According to HSE06+D3(BJ), 2H-tantalum disulphide (under uniaxial strain of -1.5% in the [11-20] direction) has a lowest optical phonon frequency at Γ (imaginary shown as negative) of 34.74 cm^-1.
At the PET-OMat-S (machine-learned potential) level, PbSn3S3Se in No. 8 shows a Debye temperature from elastic constants of 181.1 K.
According to DFT-PBEsol, CdZn2BeTe4 in No. 111 has a V/N of 27.8 A^3/atom.
At the DFT-PBEsol level, SnInNaF6 in No. 149 ((0001) biaxial strain, ε = -0.5%) shows a lowest optical phonon frequency at Γ (imaginary shown as negative) of 51.16 cm^-1.
At the r2SCAN+D3(BJ)-ATM level, TiYBr2Cl4 in No. 1 shows a net magnetic moment μ of 0.12 μB/atom.
At the DFT-PBEsol level, Ba4SeSH4 in No. 65 shows a static ε_r of 13.8.
At the DFT (r2SCAN) level, Cu4Rh in No. 87 shows an average DOS within approximately ±0.4 eV of the Fermi level of 0.577 states/eV per atom.
At the DFT-PBEsol level, B7N4P3 in No. 119 shows an elastic tensor component C33 of 513.7 GPa, an elastic tensor component C44 of 253.0 GPa, a Poisson's ratio from the Hill-averaged bulk and shear moduli of 0.155, an empirical-model Hv of 34.39 GPa, a polycrystalline longitudinal sound velocity of 13.01 km/s and a polycrystalline transverse sound velocity of 8.309 km/s.
At the PBEsol+SOC level, SnOs2MnSc2 in No. 164 shows a net magnetic moment μ of 0.49 μB/atom.
According to DFT (r2SCAN), VCa3O4 in No. 13 has a CBM effective mass of 1.07 m_0.
According to TASK, HgRb2GeSe4 in No. 121 has an orientationally averaged effective hole mass (harmonic average) of 0.984 m_0.
At the DFT-PBEsol level, InLiHf2 in No. 123 shows a bulk elastic modulus of 92 GPa.